Computed values

At the AM05 level, BaMgTe₂O₇ (space group Ama2, no. 40) shows a calculated widest gap in the density of states around EF of 2.264 eV and a calculated HOMO-LUMO gap of 2.264 eV.
According to PBEsol, ZrV₆MnFe (space group Cm, no. 8) has a polycrystalline longitudinal sound velocity of 6.083 km s⁻¹, a transverse sound velocity vt of the polycrystalline aggregate of 2.672 km s⁻¹ and a Debye temperature ΘD from the average sound velocity of 381.1 K.